Formula	Case	Functional	Remark	Result
amorphous SiO2 with 4.1 OH per nm²	O atom (in a molecule with no bond to the surface; bonded to H and C; donating an H bond to O) of intact adsorbed CF3COOH, coverage 0.69 per nm²	r2SCAN ΔSCF on r2SCAN+rVV10 geometries	its lab check passed, but had no case like this; one small patch, and a learned potential made the glass; the surface is metastable, as it has a lower form	BE(O 1s) relative to E_vac of the surface prior to adsorption (single-line experimental calibration) 540.12 eV; O 1s BE shift from the substrate signal 1.91 eV; O 1s CLS in the initial-state approximation, relative to the substrate peak 1.48 eV; final-state component of the O 1s CLS (referenced to the substrate line) 0.43 eV
amorphous Al2O3 with 7.2 OH per nm²	surface O atom (bonded to 2 Al; accepting an H bond from N; 2.4 Å below the adsorbate-free surface's top heavy atom) beside reacted Mo(NMe2)4 (turned into C8H25MoN4 (with H from the slab, on O)), coverage 0.90 per nm²	HSE06 ΔSCF on r2SCAN+rVV10 geometries	its lab check passed, but had no case like this; one small patch, and a learned potential made the glass; the surface is metastable, as it has a lower form; other products may be lower	BE(O 1s) relative to E_vac of the surface prior to adsorption (single-line experimental calibration) 535.30 eV; O 1s BE shift from the substrate signal -0.69 eV
pristine (001) facet of m-HfO2	surface O atom (bonded to 4 Hf; 2.6 Å below the surface's top heavy atom; one of 4 alike)	PBEsol ΔSCF on r2SCAN+rVV10 geometries	its lab check passed, but had no case like this; the surface is metastable, as it has a lower form	vacuum-referenced O 1s core-level binding energy calibrated against one experimental peak 536.27 eV; O 1s BE shift from the substrate signal 0.08 eV